Simulation summary

Crystal & Symmetry & Case & Functional & Remark & Result \\
\hline
Hf2CAs & P63/mmc & - & LDA & - & density of states within about 0.2 eV of the Fermi level 0.510 states/eV per atom \\
cubic Mg$_{2}$Pd$_{6}$B & Fm$\bar{3}$m & - & r²SCAN & - & density of states within about 0.2 eV of the Fermi level 0.275 states/eV per atom; shear modulus (Hill average) 54.05 GPa; Young's modulus (Hill average) 144.8 GPa; elastic constant C11 203.1 GPa; elastic constant C12 124.6 GPa; elastic constant C44 66.92 GPa \\
La2Zn5Al3 & P-4m2 & - & HSE06 & doubtful & density of states within about 0.2 eV of the Fermi level 0.320 states/eV per atom \\
NiAg3Al3 & R3m & - & v2-sregTM & - & density of states within about 0.2 eV of the Fermi level 0.363 states/eV per atom \\
rhombohedral Al$_{3}$MoC$_{4}$ & R$\bar{3}$m & - & PBEsol & - & density of states within about 0.2 eV of the Fermi level 0.401 states/eV per atom; shear modulus (Hill average) 113.1 GPa; Young's modulus (Hill average) 291.4 GPa; elastic constant C11 382.7 GPa; elastic constant C12 171.3 GPa; elastic constant C13 133.3 GPa \\
monoclinic Pd$_{6}$CuAu & P2/m & - & r²SCAN & - & density of states within about 0.2 eV of the Fermi level 1.416 states/eV per atom \\
tetragonal MnRu$_{2}$PtNi$_{4}$ & P4/mmm & on the lattice of MnCo2PtNi4 & vdW-DF-cx & - & density of states within about 0.2 eV of the Fermi level 1.377 states/eV per atom; spin polarisation near the Fermi level 13.93 %; largest spin moment on one atom 2.043 μB \\
hexagonal PtCu$_{6}$Pb & P$\bar{6}$m2 & - & WC & doubtful: the k-mesh, or the interpolation on it, may be too coarse & density of states within about 0.2 eV of the Fermi level 0.248 states/eV per atom \\